Ge3IrLa2 (space group P6/mmm), Cu at the Ir position, 1 of 4 replaced by r²SCAN → energy of substitution 0.72 eV
Mo3Al8 (space group C2/m), Li substituting for Al (site 4 of 4), 1 in 24 by TM (remark: doubtful: it includes the strain energy of another functional's geometry) → energy of substitution 1.14 eV
BiO3Y (space group C2/c), Zr at the Bi position, 1 of 8 replaced by r²SCAN+D3(BJ) → energy of substitution -4.54 eV
Nb3V8Mo (space group P3m1), Zr substituting for Nb (next to 4 Nb and 12 V), 1 in 9 by HSE06 → energy of substitution 0.68 eV
rock-salt InP, Sb at the P position, 1 of 16 replaced by MACE-MPA-0 (machine-learned potential) → energy of substitution 0.33 eV
AgAlZr (space group P63/mmc), Hg at the Al position, 1 of 12 replaced by LDA (remark: doubtful: it includes the strain energy of another functional's geometry) → energy of substitution 0.23 eV
TeZn (space group P6422), Ir at the Zn position, 1 of 12 replaced by LDA (remark: doubtful: it includes the strain energy of another functional's geometry) → energy of substitution 1.75 eV
Ba2LaO6Ru (space group P-1), Ir at the Ru position, 1 of 4 replaced by r²SCAN (remark: not the ground state; doubtful) → energy of substitution 1.24 eV
As5ITe7 (space group P1), Si at the As position (site 1 of 5), 1 of 10 replaced by r²SCAN+D3(BJ) → energy of substitution 0.57 eV
Tl2TiFCl4 (space group P4/mmm), S substituting for Cl, 1 in 16 by r²SCAN → energy of substitution 1.20 eV
Hg5Se2Te5Zn2 (space group Cm), Cd at the Hg position (site 5 of 5), 1 of 15 replaced by PBEsol+D3(BJ) (remark: doubtful: it includes the strain energy of another functional's geometry) → energy of substitution -0.28 eV
PtCu3 (space group Pm-3m), Re substituting for Cu, 1 in 24 by HSE06 → energy of substitution 1.67 eV
tetradymite-type Bi2Te2Se (space group R-3m), Sb substituting for Bi, 1 in 14 by MACE-MPA-0+D3(BJ) (machine-learned potential) → energy of substitution 0.32 eV
BeO (space group P42/mnm), Se at the Be position, 1 of 16 replaced by r²SCAN+D4 (remark: doubtful: it includes the strain energy of another functional's geometry) → energy of substitution 10.49 eV
Pd4Cu3As (space group I4/mmm), P substituting for As, 1 in 4 by PBEsol → energy of substitution -0.23 eV
CRu2YZn2 (space group P4/mmm), Cl at the C position, 1 of 4 replaced by MACE-MPA-0 (machine-learned potential) (remark: doubtful) → energy of substitution 0.26 eV
Cd5Se7Zn2 (space group Cm), As at the Se position (site 1 of 7), 1 of 21 replaced by PBEsol+D3 (remark: doubtful: it includes the strain energy of another functional's geometry) → energy of substitution 1.89 eV
Nb4Al2CN (space group P-3m1), Ti substituting for Nb (next to 3 C), 1 in 16 by PBEsol → energy of substitution -0.52 eV
stannite-type Cu2HgSiTe4, C at the Si position, 1 of 4 replaced by PET-MAD-S 1.6+D3(BJ) (machine-learned potential) → energy of substitution 3.38 eV
scheelite-type ScVO4 (space group I41/a), Ru substituting for Sc, 1 in 10 by PBEsol → energy of substitution 8.78 eV
A15 AlNb3, Pb at the Al position, 1 of 8 replaced by HSE06 (remark: doubtful: it includes the strain energy of another functional's geometry) → energy of substitution 0.89 eV
BaGePd3 (space group Imma), Si at the Ge position, 1 of 6 replaced by r²SCAN+rVV10 → energy of substitution -0.29 eV
CuSbF6 (space group P-31c), Zn substituting for Cu, 1 in 6 by PBEsol → energy of substitution -1.96 eV
LaVO4 (space group P21/c), Ta substituting for V, 1 in 4 by HSE06 (remark: doubtful: two programs disagree under PBEsol) → energy of substitution -0.54 eV